CdZn3O4 (R-3m), Al substituting for Zn (site 2 of 2), 16.7% Al | PBEsol+D3 | calculated energy separation between the highest filled and lowest empty states 0.000 eV
stannite Cu2HgSnSe4 (I-42m), Pt substituting for Sn, 1 in 4 | LDA | calculated energy separation between the highest filled and lowest empty states 0.000 eV
W₂MoSe₂Te₄ (P3m1), V_W[0] center (next to 6 Se), 36-atom supercell | rev-vdW-DF2 (remark: doubtful: the moment doesn't fit the electron count, so bands are partly filled on this k-mesh) | calculated energy separation between the highest filled and lowest empty states 0.000 eV
SnGe₅ (P6₃mc), V_Ge[0] center (site 4 of 5), 48-atom supercell | HISS (remark: doubtful: the moment doesn't fit the electron count, so bands are partly filled on this k-mesh) | calculated energy separation between the highest filled and lowest empty states 0.000 eV | cell spin magnetic moment 1.5 μB | maximum atom-resolved spin moment 0.249 μB
In₂Ge₂O₇ (Fd3̄m), Cu_Ge center, substitution level 1/8 | HSE06 | calculated energy separation between the highest filled and lowest empty states 1.339 eV | cell spin magnetic moment 1 μB | maximum atom-resolved spin moment 0.516 μB
VSe₂, neutral vanadium antisite on the Se site in a sheet, 36-atom supercell | LDA (remark: doubtful: the moment doesn't fit the electron count, so bands are partly filled on this k-mesh) | calculated energy separation between the highest filled and lowest empty states 0.000 eV
Ga6AlAs7 (Imm2), neutral Ga-on-As antisite (site 3 of 4), 28-atom cell | MS0 | calculated energy separation between the highest filled and lowest empty states 0.000 eV
γ-TeO₂ (P2₁2₁2₁), As_O center (next to 1 Te), substitution level 1/16 | PBEsol | calculated energy separation between the highest filled and lowest empty states 0.364 eV
In6AlP5Sb2 (R3m) | HSE06 | calculated energy separation between the highest filled and lowest empty states 0.142 eV | calculated maximum bandgap in the neighbourhood of the Fermi energy 0.243 eV
tetragonal Na₃SbS₄ (P4̄2₁c), Hᵢ[0] center, 32-atom supercell | r2SCAN | calculated energy separation between the highest filled and lowest empty states 0.482 eV
FrHO (Cmc2₁), Oᵢ[0] center, 36-atom supercell | HISS | calculated energy separation between the highest filled and lowest empty states 2.842 eV | cell spin magnetic moment 2 μB | maximum atom-resolved spin moment 1.410 μB
anti-ReO3 Cu₃N, Cr_Cu center, 8.33% Cr doping | PBEsol (remark: doubtful: the moment doesn't fit the electron count, so bands are partly filled on this k-mesh) | calculated energy separation between the highest filled and lowest empty states 0.000 eV
two-layer pseudowollastonite (CaSiO₃), Zn_Si center (site 2 of 2), substitution level 1/6 | DD-r2SCANH | calculated energy separation between the highest filled and lowest empty states 5.448 eV | cell spin magnetic moment 2 μB | maximum atom-resolved spin moment 0.846 μB
InGa₂N₂As (P3m1), Eu_In center (site 2 of 2), substitution level 1/8 | r2SCAN | calculated energy separation between the highest filled and lowest empty states 0.000 eV
rhombohedral Bi2Se3 (R-3m), Ni substituting for Bi, 1 in 14 | rVV10 | calculated energy separation between the highest filled and lowest empty states 0.000 eV
BaCrP₂O₇ (P1̄), Ga_Cr center, substitution level 1/4 | HSE06 (remark: doubtful: two programs disagree under PBEsol) | calculated energy separation between the highest filled and lowest empty states 1.856 eV | cell spin magnetic moment 13 μB
stannite Cu2CdSnS4 (I-42m) | HSE06 | calculated energy separation between the highest filled and lowest empty states 1.105 eV
La₂SnI₂ (P3̄m1), V_Sn[0] center, 35-atom supercell | rVV10 | calculated energy separation between the highest filled and lowest empty states 0.000 eV
ordered InP₀.₅As₀.₅ (R3), Ge_As center (site 1 of 2), substitution level 1/8 | SG4 | calculated energy separation between the highest filled and lowest empty states 0.000 eV
chalcopyrite AgInSe₂, Si_Ag center, substitution level 1/10 | AM05 | calculated energy separation between the highest filled and lowest empty states 0.000 eV
Ba2MgAs2 (Cmc21), Cs substituting for Ba (7-fold site), 1 in 12 | HSE06 | calculated energy separation between the highest filled and lowest empty states 0.000 eV
KCuSe (P63/mmc), As substituting for Se, 1 in 8 | B3PW91 | calculated energy separation between the highest filled and lowest empty states 0.000 eV
ordered HfS₁.₂Se₀.₄Te₀.₄ (Cm), Hfᵢ[0] center, 30-atom supercell | MS0 | calculated energy separation between the highest filled and lowest empty states 0.000 eV
AgCuCdSiTe4 (I-4), Ga substituting for Cd, 1 in 5 | optB88-vdW | calculated energy separation between the highest filled and lowest empty states 0.000 eV
Sn₅Si₇ (Pmm2), Co_Si center (site 3 of 7), substitution level 1/14 | PBEsol | calculated energy separation between the highest filled and lowest empty states 0.000 eV
HfTi₂SnS₈ (P2/m), V_S[0] center (next to 2 Sn and 1 Ti), 24-atom supercell | HSE06+D3(BJ) | calculated energy separation between the highest filled and lowest empty states 0.000 eV
Ga3NPAs (P3m1), S substituting for As (site 1 of 2), 1 in 8 | HSE06 | calculated energy separation between the highest filled and lowest empty states 0.000 eV
ordered Sc₀.₂₅In₀.₅Al₀.₂₅N (P2/m), C_N center (next to 2 Al, 3 In and 1 Sc), substitution level 1/16 | DD-r2SCANH | calculated energy separation between the highest filled and lowest empty states 0.000 eV
zircon-type ScVO₄ (I4₁/amd), Pd_V center, substitution level 1/8 | DD-r2SCANH | calculated energy separation between the highest filled and lowest empty states 2.567 eV | cell spin magnetic moment 1 μB | maximum atom-resolved spin moment 0.253 μB
Ca₃Ag₃As₂Sb (P31m) | r2SCAN | calculated energy separation between the highest filled and lowest empty states 0.025 eV
NaBiF6 (R-3), Ba substituting for Na, 1 in 4 | HSE06 (remark: doubtful: a missing or small moment may come from starting with too little spin, or none) | calculated energy separation between the highest filled and lowest empty states 0.000 eV | cell spin magnetic moment 0.000 μB | maximum atom-resolved spin moment 0.000 μB
zinc-blende ZnS (F4̄3m), Ni_Zn center, substitution level 1/16 | HSE12s | calculated energy separation between the highest filled and lowest empty states 1.617 eV | cell spin magnetic moment 2 μB | maximum atom-resolved spin moment 1.623 μB